carbon (No. 227), S substituting for C at the 90° Shockley partial, Burgers vector 1/6⟨112⟩, line along ⟨110⟩, glide plane (111), core structure: glide set, with the double-period reconstruction, one defect per 10.1 Å of line by DFT-r2SCAN (remark: not checked against measurements) → charge transition level ε(+2/+1) at the dislocation core, relative to the bulk VBM 0.39 eV, charge transition level ε(+1/0) at the dislocation core, relative to the bulk VBM 1.20 eV, charge transition level ε(0/-1) at the dislocation core, relative to the bulk VBM 3.46 eV, charge transition level ε(-1/-2) at the dislocation core, relative to the bulk VBM 3.56 eV, +2/+1 charge-state transition energy in the bulk crystal, away from the dislocation, referenced to the bulk valence band edge 1.87 eV, +1/0 charge-state transition energy in the bulk crystal, away from the dislocation, referenced to the bulk valence band edge 3.18 eV
gallium(III) arsenide (No. 216), Ni substituting for Ga at the Ga core of an intrinsic (vacancy-type) Frank partial, partial with b = 1/3⟨111⟩ bounding a (111) stacking fault, ξ ∥ ⟨110⟩, lowest-energy core of those found, 1 defect per 16.0 Å of line length by DFT-r2SCAN (remark: not checked against measurements) → charge transition level ε(0/-1) at the dislocation core, relative to the bulk VBM 0.35 eV, charge transition level ε(-1/-2) at the dislocation core, relative to the bulk VBM 0.66 eV, 0/-1 charge-state transition energy in the bulk crystal, away from the dislocation, referenced to the bulk valence band edge 0.29 eV
gallium(III) nitride (No. 186), Li replacing Ga at a screw-type threading dislocation with a c-type Burgers vector, b = [0001], u = [0001], lowest-energy core of those found, linear defect density 1/(10.4 Å) by DFT-r2SCAN (remark: not checked against measurements) → charge transition level ε(+1/0) at the dislocation core, relative to the bulk VBM 1.52 eV, charge transition level ε(0/-2) at the dislocation core, relative to the bulk VBM 1.89 eV, 0/-1 charge-state transition energy in the bulk crystal, away from the dislocation, referenced to the bulk valence band edge 0.25 eV, -1/-2 charge-state transition energy in the bulk crystal, away from the dislocation, referenced to the bulk valence band edge 0.73 eV
aluminium arsenide (No. 216), V_Al at the Al core of the 30° Shockley partial dislocation, Burgers vector 1/6⟨112⟩, line along ⟨110⟩, glide plane (111), core structure: glide set, with its core atoms paired along the line, one defect per 16.1 Å of line by HSE06 on r2SCAN geometries (remark: not checked against measurements; includes the potential of a charged line, which depends on the cell) → charge transition level ε(+1/-1) at the dislocation core, relative to the bulk VBM 1.31 eV
indium(III) phosphide (No. 216), Sn_In at the P core of the 90° Shockley partial dislocation, Burgers vector 1/6⟨112⟩, line along ⟨110⟩, glide plane (111), core structure: glide set, with the double-period reconstruction, one defect per 16.7 Å of line by HSE06 on r2SCAN geometries (remark: not checked against measurements; includes the potential of a charged line, which depends on the cell) → charge transition level ε(+1/-1) at the dislocation core, relative to the bulk VBM 1.00 eV
Si (Fd-3m), interstitial Mn at the Lomer edge dislocation, Burgers vector 1/2⟨110⟩, line along ⟨110⟩, glide plane (001), core structure: 5/7 ring, one defect per 15.4 Å of line by DFT-r2SCAN (remark: not checked against measurements; the crystal between the cell's cores is strongly sheared) → charge transition level ε(+1/0) at the dislocation core, relative to the bulk VBM 0.28 eV, +2/+1 charge-state transition energy in the bulk crystal, away from the dislocation, referenced to the bulk valence band edge 0.04 eV, +1/0 charge-state transition energy in the bulk crystal, away from the dislocation, referenced to the bulk valence band edge 0.47 eV
aluminium antimonide (No. 216), S_Sb at the Al core of the 30° Shockley partial dislocation, Burgers vector 1/6⟨112⟩, line along ⟨110⟩, glide plane (111), core structure: glide set, with its core atoms paired along the line, one defect per 17.5 Å of line by DFT-r2SCAN (remark: not checked against measurements) → +1/-1 charge-state transition energy in the bulk crystal, away from the dislocation, referenced to the bulk valence band edge 1.23 eV
aluminium nitride (No. 186), In_Al at the perfect basal screw dislocation, Burgers vector 1/3⟨11-20⟩, line along ⟨11-20⟩, core structure: shuffle set, in the middle of a six-membered ring, one defect per 12.4 Å of line by DFT-r2SCAN (remark: not checked against measurements) → charge transition level ε(0/-2) at the dislocation core, relative to the bulk VBM 4.12 eV
gallium(III) phosphide (No. 216), Ni_i at the Ga core of the Lomer edge dislocation, Burgers vector 1/2⟨110⟩, line along ⟨110⟩, glide plane (001), core structure: 5/7 ring, one defect per 15.4 Å of line by HSE06 on r2SCAN geometries (remark: not checked against measurements; includes the potential of a charged line, which depends on the cell; the crystal between the cell's cores is strongly sheared) → charge transition level ε(+1/0) at the dislocation core, relative to the bulk VBM 1.14 eV